Simulation summary

When Au substituting for Ni in C16 Zr2Ni (I4/mcm) (1 in 8) is calculated with GGA-PBEsol, the density of states within about 0.4 eV of the Fermi energy is 1.206 states/eV per atom. When the hafnium zirconium niobium nitride HfZr$_{4}$Nb$_{2}$N$_{7}$ (No. 12) is calculated with GGA-PBE, the density of states within about 0.4 eV of the Fermi energy is 0.340 states/eV per atom. We ran PBE+D3(BJ) on the molybdenum rhenium sulfide MoReS$_{4}$ (No. 59) and found that its density of states within about 0.4 eV of the Fermi energy is 0.413 states/eV per atom. When a neutral B vacancy in LaIr3B2 (P6/mmm) (36-atom cell) is calculated with r2SCAN+rVV10, the density of states within about 0.4 eV of the Fermi energy is 0.364 states/eV per atom. When neutral hydrogen in an interstitial position in barium lead niobium oxide BaPbNb$_{2}$O$_{6}$ (No. 225) (periodic cell with 30 atoms) is calculated with GGA-PBE, the density of states within about 0.4 eV of the Fermi energy is 0.257 states/eV per atom. When the tantalum carbide Ta$_{4}$C$_{3}$ (No. 160) is calculated with LDA, the density of states within about 0.4 eV of the Fermi energy is 0.319 states/eV per atom. We ran PW91 on a neutral titanium-on-hafnium antisite in hafnium titanium nitride HfTiN$_{2}$ (No. 123) (periodic cell with 32 atoms) and found that its density of states within about 0.4 eV of the Fermi energy is 0.417 states/eV per atom. When the niobium zirconium nitride NbZrN$_{2}$ (No. 187) is calculated with GGA-PBEsol, the density of states within about 0.4 eV of the Fermi energy is 0.377 states/eV per atom. When gallium replacing germanium in A15 Nb$_{3}$Ge (with 25% gallium) is calculated with GGA-PBEsol, the density of states within about 0.4 eV of the Fermi energy is 1.137 states/eV per atom. We ran LDA on the platinum palladium silicide PtPdSi$_{2}$ (No. 31) (+1.6% biaxial strain in the (001) plane, indexed on the ordered cell) and found that its density of states within about 0.4 eV of the Fermi energy is 0.258 states/eV per atom. When In$_{2}$CN (No. 166) is calculated with PW91, the density of states within about 0.4 eV of the Fermi energy is 0.418 states/eV per atom. We ran LDA on neutral hydrogen in an interstitial position in tin germanide SnGe$_{3}$ (No. 156) (periodic cell with 32 atoms) and found that its density of states within about 0.4 eV of the Fermi energy is 0.171 states/eV per atom. When the lutetium iron gallium oxide LuFeGaO$_{4}$ (No. 8) is calculated with r²SCAN (remark: doubtful), the density of states within about 0.4 eV of the Fermi energy is 0.401 states/eV per atom and the spin polarization around the Fermi energy is -94.60 %. We ran MS2 on a neutral boron self-interstitial in zirconium niobium boride ZrNb$_{3}$B$_{8}$ (No. 191) (periodic cell with 24 atoms) and found that its density of states within about 0.4 eV of the Fermi energy is 0.283 states/eV per atom. When a neutral magnesium-on-tin antisite in C15b Laves phase MgCu$_{4}$Sn (periodic cell with 24 atoms) is calculated with WC, the density of states within about 0.4 eV of the Fermi energy is 0.330 states/eV per atom. We ran r²SCAN on Zr substituting for Hf in HfNbCN (R3m) (25% Zr) and found that its density of states within about 0.4 eV of the Fermi energy is 0.320 states/eV per atom.